DFT results

compound  space group  case  method  result
rocksalt scandium monosulfide  -  -  revPBE  density of states within about 0.2 eV of the Fermi level 0.537 states/eV per atom; mean Fermi velocity 7.215 10⁵ m/s
Nb$_2$TaN$_3$  P-6m2  on the lattice of Nb2VN3  HSE06  calculated band gap 0.00 eV
tin monoxide (SnO)  -  free-standing 2D crystal, +2.4% biaxial strain in its plane  r2SCAN  mean distance to the nearest neighbour 2.244 Å; height between the outermost atoms 2.284 Å; shortest distance from O to its first shell of neighbours 2.244 Å; longest distance from O to its first shell of neighbours 2.244 Å
CrMnO$_4$  Cmmm  -1.5% uniaxial strain along [100]  PBEsol  lattice constant a 6.114 Å; lattice constant b 6.209 Å; lattice constant c 2.869 Å; density 5.212 g/cm³; mean distance to the nearest neighbour 1.867 Å; shortest distance from O to its first shell of neighbours 1.859 Å
CoNi$_2$Si$_6$  Immm  -1.5% biaxial strain in the (001) plane  MACE-MPA-0 (machine-learned potential)  volume 13.0 Å³ per atom
Zn$_2$SSe  P3m1  -  r2SCAN  calculated smallest direct gap 2.027 eV
InGa$_2$P$_3$  R3  -  PBE+D3(BJ)  calculated smallest direct gap 0.963 eV
PbH4  Cmcm  -  LDA  energy of formation 0.04 eV per atom
MoPtS$_4$  C2/m  -  optB88-vdW  density of states within about 0.2 eV of the Fermi level 0.526 states/eV per atom
MgZn$_5$Te$_6$  R3  -  SevenNet-0 (machine-learned potential)  elastic constant C44 13.02 GPa
AgPdSn  I4/mmm  -  PET-OMat-S (machine-learned potential)  shear modulus (Hill average) 27.84 GPa; Young's modulus (Hill average) 75.82 GPa; elastic constant C11 119.8 GPa; elastic constant C12 85.56 GPa; elastic constant C13 73.00 GPa; elastic constant C33 120.6 GPa
double perovskite MgPb$_2$TeO$_6$  Fm-3m  +0.5% biaxial strain in the (001) plane  PBE  density 8.313 g/cm³; mean distance to the nearest neighbour 2.142 Å; shortest distance from Pb to its first shell of neighbours 2.856 Å; longest distance from Pb to its first shell of neighbours 2.869 Å; strain normal to the (001) plane -0.427 %